Formula	Symmetry	Functional	Result
La2AgCuO2Se2	P-4m2	r2SCAN	energy above the ground-state hull 29 meV per atom; E_coh per atom 5.36 eV atom⁻¹; ρ_calc 6.92 g/cc
tetragonal Mg5GaSn	P4/mmm, No. 123	r2SCAN	optical dielectric constant (real part, 633 nm) 3.1; imaginary dielectric function ε2(633 nm) 50
FeIr4CuGa2	P4/mmm	r2SCAN	local magnetic moment on Fe 3.41 Bohr magnetons; local magnetic moment on Ir 0.27 Bohr magnetons
CsKSn2O3	R-3m	r²SCAN+rVV10	electric field gradient (EFG) Vzz at cesium nuclei -17.2 ×10²¹ V/m²; η of the EFG at Cs 0.00; absolute value of the nuclear quadrupole coupling constant of cesium 1.43 MHz; highest-frequency Cs NQR line 0.306 MHz; electric field gradient (EFG) Vzz at potassium nuclei 3.28 ×10²¹ V/m²; η of the EFG at K 0.00
Rb5AsS4F2	Amm2	r²SCAN+rVV10 shifted to the HSE06 gap	n(0) 1.74; electronic part of the relative permittivity (εel) 3.04; refractive index n (λ = 589 nm) 1.79; long-wavelength refractive-index anisotropy 0.016; optical anisotropy Δn (589 nm) 0.018; constringence 22
triclinic RbCu2ZrCl8	P-1, No. 2	r²SCAN+rVV10 shifted to the HSE06 gap	n(589 nm) at 22° from c 1.71; index of refraction at 589 nm along a principal axis tilted 38° from b 1.75; index of refraction at 14° to the a-axis for a wavelength of 589 nm 1.93
orthorhombic Mg3Pd2In9	Immm, No. 71	r2SCAN	per-atom electron population of the occupied Pd(4d) states 9.4; band center ε_4d − EF of occupied Pd states -3.39 eV; per-atom electron population of the occupied In(5s) states 1.1; band center ε_5s − EF of occupied In states -5.89 eV; per-atom electron population of the occupied In(5p) states 2.3; band center ε_5p − EF of occupied In states -3.37 eV
Rb2GeOSe2	C2/m	r²SCAN+rVV10 shifted to the HSE06 gap	n(0) 1.91; electronic part of the relative permittivity (εel) 3.63; refractive index n (λ = 589 nm) 1.97; long-wavelength refractive-index anisotropy 0.277; optical anisotropy Δn (589 nm) 0.329; constringence 18
tetragonal ScHfRuZn	P4mm, No. 99	r2SCAN	V/N 17.5 Å^3/atom
monoclinic Mn3Sn(PO4)4	Pm, No. 6	r²SCAN+U	m*_DOS (electrons) 4.8 m0; effective density of states in the conduction band at 300 K 2.6e+20 cm^-3; spacing of the two lowest conduction bands in the spin channel of the CBM 0.25 eV; hole effective mass 3.9 m0; mdh* 5.6 m0; VB effective density of states at 300 K 3.3e+20 cm^-3
tetragonal Ni14AlSb	P4/mmm, No. 123	r2SCAN	formation energy per atom -0.09 eV atom⁻¹
monoclinic BaSr6Mg2	C2/m, No. 12	r2SCAN	V/N 49.3 Å^3/atom